Simulation summary

crystal & space group & system & functional & remark & result \\
\hline
CaNbO2N & Pmc21, orthorhombic & hole carriers & HSE06 with spin–orbit coupling & - & maximum power factor divided by relaxation time at 300 K 15 ×10¹⁰ W/(m K² s); maximum power factor divided by relaxation time at 600 K 36 ×10¹⁰ W/(m K² s); maximum power factor divided by relaxation time at 900 K 51 ×10¹⁰ W/(m K² s) \\
Mg3ZnO4 & R-3m, rhombohedral & n-type carriers & HSE06 with spin–orbit coupling & - & maximum power factor divided by relaxation time at 300 K 2.5 ×10¹⁰ W/(m K² s); maximum power factor divided by relaxation time at 600 K 6.8 ×10¹⁰ W/(m K² s); maximum power factor divided by relaxation time at 900 K 12 ×10¹⁰ W/(m K² s) \\
Zn2AlO2N & Cmc21, orthorhombic & hole carriers & HSE06 with spin–orbit coupling & - & maximum power factor divided by relaxation time at 300 K 8.9 ×10¹⁰ W/(m K² s); maximum power factor divided by relaxation time at 600 K 30 ×10¹⁰ W/(m K² s); maximum power factor divided by relaxation time at 900 K 42 ×10¹⁰ W/(m K² s) \\
InTiF5 & Immm, orthorhombic & n-type carriers & HSE06 with spin–orbit coupling & - & maximum power factor divided by relaxation time at 300 K 15 ×10¹⁰ W/(m K² s); maximum power factor divided by relaxation time at 600 K 25 ×10¹⁰ W/(m K² s); maximum power factor divided by relaxation time at 900 K 32 ×10¹⁰ W/(m K² s) \\
Hg2CdS3 & Cmc21, orthorhombic & n-type carriers & r2SCAN with spin–orbit coupling & The undoped crystal's own electrons and holes change the coefficient by 10 μV/K or more up to 10¹⁸ per cm³ at 900 K, and the second set's often at heavier doping and lower temperature too. Those values hang on the gap, and on giving electrons and holes the same relaxation time. r2SCAN usually makes a gap too narrow. HSE06 gives these bands a gap of 1.02 eV & maximum power factor divided by relaxation time at 300 K 0.94 ×10¹⁰ W/(m K² s); maximum power factor divided by relaxation time at 600 K 2.7 ×10¹⁰ W/(m K² s); maximum power factor divided by relaxation time at 900 K 5.0 ×10¹⁰ W/(m K² s) \\
InO(OH) & Pmn21, orthorhombic & n-type carriers & r2SCAN with spin–orbit coupling & - & maximum power factor divided by relaxation time at 300 K 2.1 ×10¹⁰ W/(m K² s); maximum power factor divided by relaxation time at 600 K 5.9 ×10¹⁰ W/(m K² s); maximum power factor divided by relaxation time at 900 K 11 ×10¹⁰ W/(m K² s) \\
SrAgScS3 & P21/m, monoclinic & n-type carriers & r2SCAN with spin–orbit coupling & The undoped crystal's own electrons and holes change the coefficient by 10 μV/K or more up to 10¹⁸ per cm³ at 900 K, and the second set's often at heavier doping and lower temperature too. Those values hang on the gap, and on giving electrons and holes the same relaxation time. r2SCAN usually makes a gap too narrow. HSE06 gives these bands a gap of 1.61 eV & maximum power factor divided by relaxation time at 300 K 4.3 ×10¹⁰ W/(m K² s); maximum power factor divided by relaxation time at 600 K 11 ×10¹⁰ W/(m K² s); maximum power factor divided by relaxation time at 900 K 17 ×10¹⁰ W/(m K² s) \\
RbSbBrF3 & P-1, triclinic & hole carriers & r2SCAN with spin–orbit coupling & The holes are so heavy that they may hop rather than move in bands, which the calculation assumes & maximum power factor divided by relaxation time at 300 K 9.8 ×10¹⁰ W/(m K² s); maximum power factor divided by relaxation time at 600 K 10 ×10¹⁰ W/(m K² s); maximum power factor divided by relaxation time at 900 K 10 ×10¹⁰ W/(m K² s) \\
Sc2Se2S & C2/m, monoclinic & n-type carriers & HSE06 with spin–orbit coupling & - & maximum power factor divided by relaxation time at 300 K 12 ×10¹⁰ W/(m K² s); maximum power factor divided by relaxation time at 600 K 29 ×10¹⁰ W/(m K² s); maximum power factor divided by relaxation time at 900 K 48 ×10¹⁰ W/(m K² s) \\
Zn2Sn2Sb3As & C2, monoclinic & hole carriers & HSE06 with spin–orbit coupling & - & maximum power factor divided by relaxation time at 300 K 3.9 ×10¹⁰ W/(m K² s); maximum power factor divided by relaxation time at 600 K 15 ×10¹⁰ W/(m K² s); maximum power factor divided by relaxation time at 900 K 31 ×10¹⁰ W/(m K² s) \\
orthorhombic Cu3AsS4 & - & hole carriers & r2SCAN with spin–orbit coupling & The undoped crystal's own electrons and holes change the coefficient by 10 μV/K or more up to 10¹⁸ per cm³ at 300 K, up to 10²⁰ at 600 K and up to 10²⁰ at 900 K, and the second set's often at heavier doping and lower temperature too. Those values, of which some even have their sign reversed, hang on the gap, and on giving electrons and holes the same relaxation time. r2SCAN usually makes a gap too narrow. HSE06 gives these bands a gap of 0.94 eV & peak thermoelectric power factor per relaxation time at 300 K for a thermopower magnitude of 100 μV/K or more 8.9 ×10¹⁰ W/(m K² s) \\
Ag2HgGeTe2S2 & C2, monoclinic & n-type carriers & r2SCAN with spin–orbit coupling & The undoped crystal's own electrons and holes change the coefficient by 10 μV/K or more up to 10¹⁸ per cm³ at 600 K and up to 10¹⁹ at 900 K, and the second set's often at heavier doping and lower temperature too. Those values hang on the gap, and on giving electrons and holes the same relaxation time. r2SCAN usually makes a gap too narrow. HSE06 gives these bands a gap of 0.75 eV & maximum power factor divided by relaxation time at 300 K 4.3 ×10¹⁰ W/(m K² s); maximum power factor divided by relaxation time at 600 K 15 ×10¹⁰ W/(m K² s); maximum power factor divided by relaxation time at 900 K 29 ×10¹⁰ W/(m K² s) \\
La3ReO8 & Cmcm, orthorhombic & n-type carriers & r2SCAN with spin–orbit coupling & - & maximum power factor divided by relaxation time at 300 K 8.7 ×10¹⁰ W/(m K² s); maximum power factor divided by relaxation time at 600 K 12 ×10¹⁰ W/(m K² s); maximum power factor divided by relaxation time at 900 K 13 ×10¹⁰ W/(m K² s) \\
Zn2TiO4 & Fd-3m, cubic & hole carriers & HSE06 with spin–orbit coupling & - & maximum power factor divided by relaxation time at 300 K 15 ×10¹⁰ W/(m K² s); maximum power factor divided by relaxation time at 600 K 47 ×10¹⁰ W/(m K² s); maximum power factor divided by relaxation time at 900 K 66 ×10¹⁰ W/(m K² s) \\
AgMgInF6 & P42nm, tetragonal & n-type carriers & r2SCAN with spin–orbit coupling & - & maximum power factor divided by relaxation time at 300 K 3.0 ×10¹⁰ W/(m K² s); maximum power factor divided by relaxation time at 600 K 8.5 ×10¹⁰ W/(m K² s); maximum power factor divided by relaxation time at 900 K 16 ×10¹⁰ W/(m K² s) \\
monoclinic Rb2KYF6 & - & n-type carriers & HSE06 with spin–orbit coupling & - & maximum power factor divided by relaxation time at 300 K 3.1 ×10¹⁰ W/(m K² s); maximum power factor divided by relaxation time at 600 K 8.6 ×10¹⁰ W/(m K² s); maximum power factor divided by relaxation time at 900 K 16 ×10¹⁰ W/(m K² s) \\